Formula & Symmetry & Theory & Remark & Formation energy per atom [eV per atom] & experiment \\
\hline
orthorhombic BaCd$_{3}$O$_{4}$ & Cmmm & r2SCAN+rVV10 & - & -1.46 & - \\
tetragonal NiRhCo$_{8}$ & P4/m & SevenNet-0 (machine-learned potential) & - & 0.01 & - \\
YRh2Ga3 & P6/mmm & PET-MAD-S 1.6 (machine-learned potential) & - & -0.86 & - \\
L12 TiNi$_{3}$ & Pm-3m & optB88-vdW & - & -0.49 & TiNi3 (hexagonal, P63/mmc): formation enthalpy -33.5 kcal/mol (298 K) \\
monoclinic Rb$_{2}$BaCd$_{2}$O$_{4}$ & C2/m & r2SCAN & - & -1.60 & - \\
MgScIrNi & F-43m & PET-OMat-S (machine-learned potential) & - & -0.56 & - \\
rhombohedral In$_{2}$SeS & R3m & r2SCAN+D3(BJ) & - & -0.70 & - \\
trigonal Na$_{2}$CdSTe & P3m1 & PBEsol & - & -0.82 & - \\
trigonal SrMg$_{2}$AsSb & P3m1 & PBEsol+D3 & - & -0.86 & - \\
monoclinic Ba$_{2}$Ag$_{2}$Cd$_{2}$S$_{5}$ & C2/m & HSE06 & - & -1.17 & - \\
hexagonal Mo$_{2}$P$_{3}$ & P-6m2 & RPA@r2SCAN & - & -0.55 & - \\
orthorhombic Sn$_{3}$S$_{2}$Se & Cmcm & r2SCAN+rVV10 & - & -0.46 & - \\
tetragonal CsKHgSe$_{2}$ & I-4m2 & r2SCAN & - & -0.85 & - \\
monoclinic Zn$_{2}$SnSe$_{2}$S$_{2}$ & C2 & r2SCAN+D3(BJ) & - & -0.71 & - \\
tetragonal Zn$_{2}$PbGeP$_{4}$ & I-4 & HSE06 & - & -0.14 & - \\
orthorhombic Sn$_{2}$Sb$_{3}$As$_{3}$ & Fmm2 & r2SCAN & - & 0.02 & - \\
Te2P2S & R-3m & r2SCAN+D3(BJ) & - & 0.12 & - \\
tetragonal NbSe$_{4}$ & P4/mcc & SCAN & doubtful: it includes the strain energy of another functional's geometry & -0.58 & - \\
rhombohedral BaBi$_{2}$ZrO$_{6}$ & R-3 & LDA & - & -2.55 & - \\
CdHgSeTe & P3m1 & r2SCAN & - & -0.42 & - \\
cubic HfTaNbAu & F-43m & rSCAN & - & -0.08 & - \\
CsCa4As3 & P4/mmm & PBEsol & - & -0.91 & - \\
tetragonal Ti$_{3}$In & I4/mmm & r2SCAN & - & -0.19 & - \\
Li2AgBiCl6 & R3 & r2SCAN+D3(BJ) & doubtful: it includes the strain energy of another functional's geometry & -1.45 & - \\
PdAuCuSn2 & P3m1 & r2SCAN+SOC & - & -0.16 & - \\
tetragonal CuIn$_{4}$AlSe$_{8}$ & P-42m & PET-OMAD-S (machine-learned potential) & - & -0.52 & - \\
CaMgScAg3 & I4/mmm & PBEsol & - & -0.26 & - \\
rhombohedral GdLiO$_{2}$ & R-3m & r2SCAN & - & -2.96 & - \\
orthorhombic Fr$_{2}$CsRbPt$_{2}$H$_{4}$ & Amm2 & BEEF-vdW & - & -0.28 & - \\
rhombohedral HfInSeS & R3m & optB88-vdW & doubtful: it includes the strain energy of another functional's geometry & -1.15 & - \\
tetragonal Ca$_{3}$Sc$_{2}$O$_{7}$ & I4/mmm & optPBE-vdW & - & -2.99 & - \\
rhombohedral TiNb$_{3}$Ru & R3m & LDA & - & -0.19 & - \\